Calculations on substitutional N at the O site in a-InGaZnO with In:Ga:Zn = 2:1:3 (charge state 0, N–In bond lengths 2.12, 2.19 and 2.21 Å) with r2SCAN (remark: a learned potential made the glass) yield a Bader charge on that N atom of -1.12 e.

Calculations on N on O's site in amorphous In-Ga-Zn oxide (In:Ga:Zn = 3:1:2) (charge 0, with N bonded to Ga at 1.94 Å, In at 2.05 Å, In at 2.16 Å, In at 2.63 Å) with r2SCAN (remark: a learned potential made the glass) yield a Bader charge on that N atom of -1.22 e.

With r2SCAN, we obtain for N on O's site in amorphous In-Ga oxide (In:Ga = 1:1) (charge 0, with N bonded to Ga at 1.89 Å, Ga at 1.92 Å, In at 2.11 Å) (remark: a learned potential made the glass) a Bader charge on that N atom of -1.23 e.

Calculations on N on O's site in amorphous In-Zn oxide (In:Zn = 2:1) (charge 0, with N bonded to In at 2.15 Å, In at 2.17 Å, In at 2.18 Å) with r2SCAN (remark: a learned potential made the glass) yield a Bader charge on that N atom of -1.14 e.

With r2SCAN, we obtain for N on O's site in amorphous InGaZnO4 of low density (5.53 g/cm³) (charge 0, with N bonded to Ga at 1.92 Å, Zn at 1.96 Å, In at 2.13 Å) (remark: a learned potential made the glass) a Bader charge on that N atom of -1.13 e.

With r2SCAN, we obtain for substitutional N on the O site in amorphous In-Ga-O (In:Ga = 1:5) (charge state 0, bonded neighbors of N: Ga (1.93 Å), Ga (1.97 Å), In (2.17 Å)) (remark: a learned potential made the glass) a Bader charge on that N atom of -1.14 e.

With r2SCAN, we obtain for N on O's site in amorphous In-Ga-Zn oxide (In:Ga:Zn = 2:3:1) (charge 0, with N bonded to Ga at 1.86 Å, Ga at 1.92 Å, In at 2.26 Å) (remark: a learned potential made the glass) a Bader charge on that N atom of -1.16 e.

With r2SCAN, we obtain for substitutional N on the O site in amorphous In-Zn-O (In:Zn = 1:5) (q = 0, d(N–Zn) = 1.94 Å, d(N–In) = 2.15, 2.17 Å) (remark: a learned potential made the glass) a Bader charge on that N atom of -1.11 e.

With r2SCAN, we obtain for substitutional N on the O site in amorphous Ga-Zn-O (Ga:Zn = 1:5) (q = 0, d(N–Ga) = 1.86 Å, d(N–Zn) = 1.92, 1.97 Å) (remark: a learned potential made the glass) a Bader charge on that N atom of -1.16 e.

Calculations on substitutional N on the O site in amorphous Ga-Zn-O (Ga:Zn = 5:1) (charge state 0, N–Ga bond lengths 1.87, 1.89 and 1.97 Å) with r2SCAN (remark: a learned potential made the glass) yield a Bader charge on that N atom of -1.17 e.

Calculations on substitutional N at the O site in a-InGaZnO with In:Ga:Zn = 10:1:1 (charge state 0, N–In bond lengths 2.05, 2.12 and 2.16 Å) with r2SCAN (remark: a learned potential made the glass) yield a Bader charge on that N atom of -1.11 e.

Calculations on N on O's site in amorphous In-Ga-Zn oxide (In:Ga:Zn = 1:3:2) (charge 0, with N bonded to Ga at 1.91 Å, Ga at 1.91 Å, Ga at 1.91 Å) with r2SCAN (remark: a learned potential made the glass) yield a Bader charge on that N atom of -1.19 e.